{"formula": "K3OBr", "sg": "P4/mbm", "case": "(100) surface, 14.5 Å film", "xc": "PBEsol", "valence band maximum below the vacuum level [eV]": 1.63}
{"formula": "InCaO2Cl", "sg": "C2/m", "case": "(100) surface, 21.6 Å film", "xc": "HISS", "valence band maximum below the vacuum level [eV]": 7.75}
{"formula": "ZrCu2S3", "sg": "C2/m", "case": "(001) surface, 12.8 Å film", "xc": "PBEsol", "valence band maximum below the vacuum level [eV]": 4.65}
{"formula": "cadmium(II) oxide (CdO)", "case": "(110) surface slab, about 11 Å thick, with Zn for the outermost Cd", "xc": "HSE06", "valence band maximum below the vacuum level [eV]": 6.52}
{"formula": "CuSn2GaO4", "sg": "C2/m", "case": "(100) surface, 11.3 Å film", "xc": "HISS", "valence band maximum below the vacuum level [eV]": 5.35}
{"formula": "Pt3TeS2Se3", "sg": "Cm", "case": "ultrathin sheet, 2 layers", "xc": "LDA", "remark": "doubtful", "valence band maximum below the vacuum level [eV]": 5.03}
{"formula": "Sb2SeTe2", "case": "ultrathin sheet", "xc": "LAK", "valence band maximum below the vacuum level [eV]": 5.15}
{"formula": "bismuth oxyselenide (Bi2O2Se)", "sg": "C2/c", "case": "(001) surface, 5.7 Å film", "xc": "PBEsol", "valence band maximum below the vacuum level [eV]": 5.93, "experiment": "Bi2O2Se (I4/mmm): ionisation energy 5.1 eV (n-type, valence band level)"}